DFT results

Sc2GeO5 [C2/c] by MACE-MPA-0 (machine-learned potential) → formation energy -3.04 eV per atom